HSE06@PBE gives the (001) surface of high-temperature clinoenstatite (MgSiO3) (C2/c) (7.4 Å film) a VBM depth below vacuum of 7.23 eV.
rVV10 predicts that In4TeSe2S (Cm) (remark: doubtful: it includes the strain energy of another functional's geometry) has a formation energy from the elements of -0.43 eV/atom.
PBE gives a Ta2TiGe2Si4(001) slab (C222) (6.7 Å thick layer) an E_surf of 2.39 J m⁻².
PBEsol+D3(BJ) gives a (010)-cut slab of Zn2Al3 (~14 Å thick ({110} of the parent cubic lattice)) a calculated E_gap of 0.00 eV.
Experimentally, InSb (F-43m) has a = 6.479 Å (298 K) and a density of 5.775 g/cm³ (cubic, 300 K). PBE predicts that InSb has a lattice constant a of 6.636 Å, a theoretical density of 5.376 g/cm^3, a mean distance to the closest neighbouring atom of 2.874 Å and a min. internuclear distance of 2.874 Å.
LDA gives the (11-20) surface of HfMoN2 (P-6m2) (5.9 Å film) a WF of 3.83 eV.
WC predicts that an YNiAl(10-10) slab (P-62m) (18.1 Å thick layer) has an electronic density of states near the Fermi level (within about 0.2 eV) of 0.838 states/eV per atom.
SCAN gives the (010) surface of HfTiO4 (P21/m) (3.6 Å film) (remark: doubtful: the cells may differ in a second way, such as a distortion that only some of them made, so their differences needn't come from the stated change) a VBM depth below vacuum of 8.22 eV.